First-principles data

HSE06 predicts that Zr4AgGa [I422] has a B0 of 110 GPa.
PET-MAD-S 1.6 (machine-learned potential) predicts that Fr2AgSbBr2Cl4 [I4/mmm] has a B0 of 29 GPa.
GGA-PBEsol gives AgIn2Au [I4mm] a B0 of 68 GPa.
r²SCAN predicts that TiMo3 [Fm-3m] has a B0 of 230 GPa.
SevenNet-0 (machine-learned potential) gives CdSiF6 [R-3] a B0 of 26 GPa.
HSE12 gives NbOsP [F-43m] a B0 of 246 GPa.
Experimentally, SrS (Fm-3m) has a bulk modulus of 58 GPa. PET-OMAD-S (machine-learned potential) predicts that rock-salt SrS has a B0 of 51 GPa.
rVV10 predicts that Hf2Sn2PtS10 [P-3m1] has a B0 of 41 GPa.
GGA-PBEsol gives CaGa3 [Pm-3m] a B0 of 51 GPa.
GGA-PBEsol predicts that Li2AgSn [F-43m] has a B0 of 54 GPa.
PET-MAD-S 1.6 (machine-learned potential) predicts that CaGa2Se4 [Cccm] has a B0 of 37 GPa.
SevenNet-l3i5+D3(BJ) (machine-learned potential) gives LiHfNO [Pmmn] (remark: doubtful: the cell is unstable against strain in DFT) a B0 of 132 GPa.
GGA-PBEsol predicts that Zn5OSe4 [I-4m2] has a B0 of 75 GPa.
GGA-PBEsol predicts that Mg2ScSn [P4/mmm] has a B0 of 60 GPa.
SevenNet-0 (machine-learned potential) predicts that Cr2NiAu3Pd2 [Fmmm] has a B0 of 147 GPa.
PET-OMAD-S (machine-learned potential) predicts that Zn2Hg4Se3S3 [P1] has a B0 of 59 GPa.
GGA-PBEsol gives KSrTlCl6 [P312] a B0 of 13 GPa.
MACE-MPA-0 (machine-learned potential) gives Na2Hf3ZrN6 [Cm] a B0 of 130 GPa.
PET-OMAD-S (machine-learned potential) predicts that ZrSnPt6 [Fm-3m] has a B0 of 215 GPa.
SevenNet-l3i5 (machine-learned potential) predicts that TaTiGe [I4/mmm] has a B0 of 188 GPa.
GGA-PBEsol gives Ru4CuPtAl6 [C2/m] a B0 of 204 GPa.
MACE-MPA-0 (machine-learned potential) gives CuFeI4 [I-4] (remark: not the ground state) a B0 of 5 GPa.
GGA-PBEsol predicts that Ti3Ru3GeSi2 [P-62m] has a B0 of 211 GPa.
GGA-PBEsol predicts that TaV3Ge2C2 [P3m1] has a B0 of 204 GPa.